{"compound": "orthorhombic cobalt arsenide (CoAs)", "space_group": "No. 62", "system": "(010) surface plane, 7.0 Å film", "method": "r2SCAN+rVV10", "remark": "doubtful", "WF [eV]": 5.07}
{"compound": "orthorhombic indium gallium phosphide (InGa2P3)", "space_group": "No. 44", "system": "(010) surface plane, 17.7 Å film", "method": "WC", "remark": "doubtful: it includes the strain energy of another functional's geometry", "γ_surf [J m-2]": 0.82}
{"compound": "orthorhombic lead titanium oxide (PbTi3O8)", "space_group": "No. 65", "system": "In_{Pb} defect, 1 in 4", "method": "PBE", "calculated maximum gap around the Fermi energy [eV]": 0.900, "calculated HOMO-LUMO gap [eV]": 0.000}
{"compound": "wurtzite SiGe", "space_group": "P63mc", "system": "Ga substituting for Si, 25% Ga", "method": "GFN1-xTB (tight binding)", "calculated HOMO-LUMO gap [eV]": 0.000}
{"compound": "orthorhombic Pb5S3Se2", "space_group": "No. 44", "method": "PET-MAD-S 1.6 (machine-learned potential)", "volume per atom [Å^3/atom]": 28.0}
{"compound": "monoclinic Ge2Sb2Te5", "space_group": "No. 8", "system": "(010) surface plane, 9.2 Å film", "method": "LDA", "remark": "doubtful: it includes the strain energy of another functional's geometry", "γ_surf [J m-2]": 0.30}
{"compound": "fcc Ir", "system": "V_{Ir} (q = 0) defect, 36-atom cell", "method": "r2SCAN", "D(E) averaged from about 0.4 eV below to about 0.4 eV above EF [states/eV per atom]": 0.954}
{"compound": "monoclinic CaCd2Mg2O6Zn", "space_group": "No. 8", "method": "r2SCAN", "formation enthalpy [eV per atom]": -2.09}